r²SCAN+rVV10 run on CsO2Sc [R-3m] finished: net magnetization = 0.0 μB per atom
r²SCAN+rVV10 run on BaLa8 [C2/m] (remark: the magnetic order is undecided) finished: net magnetization = 0.0 μB per atom
r²SCAN+rVV10 run on AlAs3In2 [C222_1] finished: net magnetization = 0.0 μB per atom
r²SCAN+U run on 1T-MnO2 finished: net magnetization = 1.0 μB per atom
r²SCAN+rVV10 run on CuNb5Sn4 [P4/mmm] finished: net magnetization = 0.0 μB per atom
r²SCAN+rVV10 run on BrMgSbSr [R-3m] finished: net magnetization = 0.0 μB per atom
r²SCAN+U+rVV10 run on Cu3O4P [Pmn2_1] finished: net magnetization = 0.0 μB per atom
r2SCAN run on HfTaMo2C4 [Pnnm] finished: net magnetization = 0.0 μB per atom
r2SCAN run on S3ScSi [C2/m] finished: net magnetization = 0.0 μB per atom
r2SCAN run on C15 W2Zr finished: net magnetization = 0.0 μB per atom
r2SCAN run on LiSrAs [P-6m2] finished: net magnetization = 0.0 μB per atom
r2SCAN run on AlCaNdO4 [Pnma] (remark: 4f moments left out) finished: net magnetization = 0.0 μB per atom